| Compound | Symmetry | Case | Method | Remark | Result |
|---|---|---|---|---|---|
| CoIn6 | P4/mmm | - | vdW-DF3-opt2 | - | density of states within about 0.4 eV of the Fermi level 0.618 states/eV per atom |
| Fe2Ir | C2/m | (100)-oriented surface, slab thickness = 4.2 Å | HISS | doubtful | work function 4.22 eV |
| Pt2B | Fddd | (010)-oriented surface, slab thickness = 8.6 Å | r2SCAN | - | work function 5.39 eV |
| ZnO2 | Pa-3 | Cu substituting for Zn, 1 in 16 | PET-OMat-S (machine-learned potential) | - | substitution energy 1.85 eV |
| Hf3RuZn2 | P4/mmm | (110) surface, 4.6 Å film | N12 | doubtful: it includes the strain energy of another functional's geometry | surface energy 2.01 J/m2 |
| Ti3Te2 | I4/mmm | - | r2SCAN+D3(BJ) | - | density of states within about 0.4 eV of the Fermi level 0.765 states/eV per atom |
| murdochite-type Mg6MnO8 | - | sodium-on-magnesium substitution, with 16.7% sodium | LDA+U | - | net spin moment of the cell 2 μB; largest spin moment on one atom 2.143 μB |
| Ti2RuAu | P4/mmm | (110)-oriented surface, slab thickness = 8.6 Å | HSE12s+SOC | - | computed band gap 0.00 eV |
| BaMnP2Se8 | P-3 | (10-10) surface, 15.8 Å film | PBEsol | - | surface energy 0.18 J/m2 |
| Ta2Nb2MoP5 | P-6m2 | lead-on-tantalum substitution, site fraction 1/6 | HSE06 | - | density of states within about 0.4 eV of the Fermi level 0.273 states/eV per atom |
| TiCuAl | Amm2 | neutral titanium vacancy defect (next to 5 Al, 7 Cu and 4 Ti), calculated in a cell of 36 atoms | PBEsol | - | density of states within about 0.4 eV of the Fermi level 0.844 states/eV per atom; spin polarisation near the Fermi level -2.88 %; net spin moment of the cell 7.412 μB; largest spin moment on one atom 0.838 μB |
| Hf3Ti3Ge2Si | P31m | neutral titanium vacancy defect, 27 atoms per supercell, pure elements as reference | mBEEF | doubtful: it includes the strain energy of another functional's geometry | formation energy 3.21 eV |
| pyrite-type GeN2 | - | (110)-oriented surface, slab thickness = 5.0 Å | MS-B86bl | - | work function 4.90 eV |
| Ca2LaIr | Pnma | - | HSE06 | - | density of states within about 0.4 eV of the Fermi level 0.641 states/eV per atom |
| MnCu2Al Heusler alloy | Fm-3m | silicon-on-aluminum substitution, with 25% silicon | LDA (VWN) | doubtful: the k-mesh, or the interpolation on it, may be too coarse | density of states within about 0.4 eV of the Fermi level 0.408 states/eV per atom; spin polarisation near the Fermi level -21.26 % |
| ZnSbI | Cmcm | - | PET-OMAD-S+D3(BJ) (machine-learned potential) | without LO-TO splitting | highest zone-center phonon frequency 233 cm-1 |
| BaCu4P2 | C2/m | (110)-oriented surface, slab thickness = 11.4 Å | HSEsol+SOC | - | computed band gap 0.00 eV |
| Ge5Se3S3 | Cm | - | PBEsol | - | density 5.119 g/cm³; mean distance to the nearest neighbour 2.544 Å; lattice constant a 6.480 Å; lattice constant b 11.25 Å; lattice constant c 6.557 Å; β of the conventional cell 109.1 ° |
| ordered Mg0.25Zn0.75S0.5Te0.5 | Pm | selenium-on-sulfur substitution (next to 1 Mg and 3 Zn), site fraction 1/8 | HSE06 | - | computed widest gap near the Fermi level 1.643 eV; computed gap between filled and empty levels 1.643 eV |
| 6H-zinc sulfide | P63mc | palladium-on-zinc substitution (site 3 of 3), site fraction 1/18 | LDA+U | doubtful: the moment doesn't fit the electron count, so bands are partly filled on this k-mesh | net spin moment of the cell 1.681 μB; largest spin moment on one atom 0.702 μB |
| ordered Sn0.5Si2.5Ge2C | P1 | neutral carbon vacancy defect (next to 3 Si and 1 Sn), 24 atoms per supercell, pure elements as reference | r2SCAN | - | formation energy -1.85 eV |
| CoCu4 | - | (0001) film, about 10 Å thick ({111} on the underlying cubic axes), with Fe for the outermost Cu | MS-B86bl | - | work function 4.60 eV |
| Ga4AlP3As2 | R3m | - | HSE06 | - | computed smallest direct gap 2.066 eV |
| ordered Cd0.5Zn0.5S0.75Te0.25 | R3m | chlorine-on-tellurium substitution, site fraction 1/4 | r2SCAN | - | lattice constant a 3.956 Å; lattice constant c 41.85 Å; mean distance from the doped site to its 4 nearest neighbours 2.842 Å; change in volume per atom -3.489 % |